DFT results

| crystal | system | functional | result |
|---|---|---|---|
| gaseous NF3⁻ | doublet, much stretched, anion of: nitrogen trifluoride | ωB97X-D3(BJ) | smallest N–F separation 1.378 Å |
| gaseous N2F2⁻ | doublet, in loosely held pieces, anion of: difluorodiazene | ωB97X-D3(BJ) | smallest N–F separation 2.161 Å; distance between the N atoms 1.105 Å |